Simulation summary

LDA predicts that barium yttrium tantalate (space group #12) has an average volume per atom of 14.5 Å3/atom.